First-principles data

compound  space group  case  measured  theory  remark  result
YCuSi3  P2/m  (100) surface, 7.9 Å film  -  DFT (r2SCAN)  -  vacuum work function 4.2 eV
hexagonal SnTi<sub>4</sub>N<sub>2</sub>O  P-6m2  -  -  hybrid DFT (HSE06)  -  density of states within about 0.4 eV of the Fermi energy 0.410 states/eV per atom
wurtzite AlAs (11-20)  -  18.0 Å film  AlAs (F-43m): ionisation energy = 6 eV  DFT (r2SCAN)  -  ionisation energy 5.6 eV
Sr3NbTi2O9  P-3m1  N substituting for O (next to 2 Ti), 1 in 27  -  DFT (r2SCAN)  -  ΔE<sub>sub</sub> 3.2 eV
monoclinic AgAuS<sub>4</sub>  P2/c  -  -  DFT (r2SCAN)  -  cell volume per atom 21 Å^3/atom
AlSCl  -  V<sub>Al</sub><sup>0</sup> in a sheet, 36-atom cell  -  DFT (r2SCAN)  -  z<sub>max</sub> − z<sub>min</sub> of the atomic positions 3.207 Å; average outward breathing displacement of the defect's nearest neighbours -0.258 Å; max. displacement of host atoms 1.496 Å
cubic InNiCoHf (110)  F-43m  4.4 Å film  -  DFT (r2SCAN)  -  density of states within about 0.2 eV of the Fermi energy 0.677 states/eV per atom; spin polarization ratio near the Fermi energy -14.81 %; maximum local spin moment 1.339 Bohr magnetons
Ga5Al3AsSb7  Pmm2  neutral Ga-on-Al antisite (site 3 of 3), 32-atom cell, from the pure elements  -  DFT (LDA)  doubtful: it includes the strain energy of another functional's geometry  formation enthalpy 0.2 eV
cubic SnS<sub>2</sub>  Fd-3m  Au<sub>Sn</sub>, 12.5% Au  undoped SnS2 (2H): band gap = 2.18 eV  DFT (r2SCAN)  -  calculated widest DOS gap near the Fermi level E<sub>F</sub> 0.518 eV; calculated E<sub>gap</sub> (HOMO-LUMO) 0.000 eV
cubic AlCuRhHf  F-43m  -  -  DFT (r2SCAN)  -  a 6.227 Å; ρ 10.23 g cm⁻³; mean nearest-neighbour (NN) spacing 2.696 Å; shortest interatomic contact 2.696 Å
rhombohedral Zr<sub>2</sub>Sc<sub>3</sub>N<sub>4</sub>  R-3m  -  -  DFT (LDA)  -  density of states within about 0.2 eV of the Fermi energy 0.335 states/eV per atom
rhombohedral GeBi<sub>2</sub>Te<sub>4</sub>  R-3m  Mo<sub>Ge</sub>, 1 in 4  -  r²SCAN+rVV10  -  net spin magnetisation per cell 3.999 Bohr magnetons; maximum local spin moment 2.697 Bohr magnetons